Simulation summary

AlN (P63mc), ordered alloy with Sc on 1 of 2 Al sites, wurtzite structure, neutral AlScN2 cell of symmetry P3m1, Sc fills whole (0001) planes by PBEsol → mean lattice constant a (of the host's cell) 3.327 Å, mean lattice constant c (of the host's cell) 5.103 Å
silicon (Fd-3m, no. 227), periodically ordered alloy containing 1 Ge_Si per 32 Si lattice sites, I-43m Si31Ge simulation cell, zero net charge by RPBE → mean lattice constant a (of the host's cell) 5.506 Å
GaAs (F-43m), ordered alloy with Be on 1 of 8 Ga sites, neutral Ga7BeAs8 cell of symmetry F-43m by r²SCAN → mean lattice constant a (of the host's cell) 5.604 Å, volume change per Be atom (from the pure host) -12.6 Å³
gallium nitride (P63mc, no. 186), periodically ordered alloy containing 1 Al_Ga per 6 Ga lattice sites, wurtzite-type, modeled with an uncharged Ga5AlN6 cell in space group P31m by RPBE → mean lattice constant a (of the host's cell) 3.227 Å, mean lattice constant c (of the host's cell) 5.250 Å